[HSE06 hybrid DFT] amorphous InGaZnO₄ with an O vacancy, O-site coordination 2 In + 1 Ga + 1 Zn, mean of 5 sites (remark: a learned potential made the glass; probably too shallow; leaves out levels buried in the valence band; some of its traps are shallow in r2SCAN, and may ionise in a larger cell): filled Kohn-Sham defect level relative to the conduction band minimum (charge 0) = -1.09 eV
[HSE06 hybrid DFT] missing oxygen atom in amorphous In-Ga-Zn oxide with In, Ga and Zn in the atomic ratio 2:3:1, site-averaged (3 sites), O site coordinated by 2 In + 1 Ga (remark: a learned potential made the glass; probably too shallow; leaves out levels buried in the valence band; some of its traps are shallow in r2SCAN, and may ionise in a larger cell): filled Kohn-Sham defect level relative to the conduction band minimum (charge 0) = -1.12 eV
[HSE06 (relaxed in HSE06)] H_O (one H on an O site) in amorphous In-Ga-Zn oxide with In:Ga:Zn = 1:2:1, site average (remark: a learned potential made the glass; not checked against measurements; leaves out levels buried in the valence band, so may be too shallow; some of its traps are shallow in r2SCAN, and may ionise in a larger cell): filled Kohn-Sham defect level relative to the conduction band minimum (charge -1) = -1.20 eV
[HISS] missing oxygen atom in amorphous In-Ga-Zn oxide with In, Ga and Zn in the atomic ratio 1:3:2, site average (remark: a learned potential made the glass; leaves out levels buried in the valence band, so may be too shallow): filled Kohn-Sham defect level relative to the conduction band minimum (charge 0) = -2.46 eV
[r2SCAN meta-GGA] an O vacancy in amorphous In-Zn oxide (In:Zn = 1:1), mean over sites (remark: a learned potential made the glass; probably too shallow; leaves out levels buried in the valence band, so may be too shallow; some of its traps are shallow in r2SCAN, and may ionise in a larger cell): filled Kohn-Sham defect level relative to the conduction band minimum (charge 0) = -0.39 eV
[HSE06 hybrid DFT] V_O defect in amorphous In-Zn oxide, In/Zn = 1/3, site-averaged (3 sites), O site coordinated by 2 In + 1 Zn (remark: a learned potential made the glass; probably too shallow; leaves out levels buried in the valence band; some of its traps are shallow in r2SCAN, and may ionise in a larger cell): filled Kohn-Sham defect level relative to the conduction band minimum (charge 0) = -0.69 eV
[HSE06 hybrid DFT] an O vacancy in amorphous In-Ga-Zn oxide (In:Ga:Zn = 3:2:1), mean over 4 sites with 1 In + 1 Ga + 1 Zn around the O site (remark: a learned potential made the glass; probably too shallow; leaves out levels buried in the valence band; some of its traps are shallow in r2SCAN, and may ionise in a larger cell): filled Kohn-Sham defect level relative to the conduction band minimum (charge 0) = -1.18 eV
[HSE06 hybrid DFT] H_O (one H on an O site) in amorphous In-Ga-Zn oxide with In:Ga:Zn = 1:3:6, mean over 8 sites with 1 Ga and 3 Zn nearby (remark: a learned potential made the glass; not checked against measurements; leaves out levels buried in the valence band; some of its traps are shallow in r2SCAN, and may ionise in a larger cell): filled Kohn-Sham defect level relative to the conduction band minimum (charge -1) = -1.27 eV
[HSE06 hybrid DFT] H-occupied O vacancy in amorphous Ga-Zn oxide with Ga:Zn = 1:1, site average (remark: a learned potential made the glass; not checked against measurements; leaves out levels buried in the valence band, so may be too shallow; some of its traps are shallow in r2SCAN, and may ionise in a larger cell): filled Kohn-Sham defect level relative to the conduction band minimum (charge -1) = -1.60 eV
[HSE06 hybrid DFT] missing oxygen atom in amorphous In-Ga-Zn oxide with In, Ga and Zn in the atomic ratio 1:4:1, site-averaged (7 sites), O site coordinated by 1 In + 2 Ga (remark: a learned potential made the glass; probably too shallow; leaves out levels buried in the valence band; some of its traps are shallow in r2SCAN, and may ionise in a larger cell): filled Kohn-Sham defect level relative to the conduction band minimum (charge 0) = -2.14 eV
[HSE06 hybrid DFT] H-occupied O vacancy in amorphous In-Zn oxide with In:Zn = 5:1, site average (remark: a learned potential made the glass; not checked against measurements; leaves out levels buried in the valence band, so may be too shallow; some of its traps are shallow in r2SCAN, and may ionise in a larger cell): filled Kohn-Sham defect level relative to the conduction band minimum (charge -1) = -0.51 eV
[HSE06 hybrid DFT] missing oxygen atom in amorphous In-Ga-Zn oxide with In, Ga and Zn in the atomic ratio 4:2:3, O-site coordination 1 In + 1 Ga + 1 Zn, mean of 4 sites (remark: a learned potential made the glass; probably too shallow; leaves out levels buried in the valence band; some of its traps are shallow in r2SCAN, and may ionise in a larger cell): filled Kohn-Sham defect level relative to the conduction band minimum (charge 0) = -1.28 eV